Calculated properties

Task: estimate the r2SCAN+D3(BJ) result for SbTeSe4 (C2/c).
Answer: formation energy from the elements -0.09 eV per atom

Q: What does DFT-r2SCAN give for La2RhIn8 (P4/mmm) (+2.25% shear strain between [001] and [110])?
A: The average distance from each atom to its closest neighbor is 3.066 Å, the smallest first-neighbour distance of rhodium is 2.763 Å and the distance from rhodium to the furthest atom in its first coordination sphere is 2.796 Å.

Task: estimate the AM05+SOC result for Co2RhNi2Al5 (P4mm).
Answer: largest absolute orbital contribution to an atom's magnetic moment 0.012 μB

Task: estimate the MS-PBEl result for Sr4Cr2C (I41/amd) (remark: not the ground state).
Answer: calculated bandgap 0.00 eV

Q: What does MACE-MPA-0 (machine-learned potential) give for Al₅Cu₂Ti (I4/mmm, No. 139)?
A: The lowest Γ-point phonon frequency excluding acoustic modes (imaginary reported as negative) is 125.0 cm-1.

Q: What does DFT (LDA) give for D022 Al₃Nb?
A: The R(589 nm) is 52.87 %, the 589 nm refractive index is 4.674, the extinction coefficient k at 589 nm is 2.734, the 193 nm refractive index is 1.216 and the extinction coefficient k at 193 nm is 3.278.

Q: What does MS-B86bl give for PbSe (Pm-3m) (at 4 GPa)?
A: The mean Fermi velocity ⟨vF⟩ is 5.569 10⁵ m/s.

Q: What does AM05+U give for VPbO₃ (P2₁/m, No. 11)?
A: The largest local magnetic moment (spin contribution) is 1.056 μB.